Computed values

Q: What does r2SCAN+rVV10 give for an inhibitor layer of dichlorodimethylsilane (bound by SiMe2Cl2 + H* → SiC2H6Cl* + HCl) on amorphous HfO2 film surface with an areal OH density of 6.7/nm² (1.19 nm² cell, 0.8 molecules per nm²) (remark: one patch of a glass that a learned potential made)?
A: The E_HOMO − E_vac of the slab is -6.06 eV and the LUMO energy of the slab relative to the vacuum level is -1.77 eV.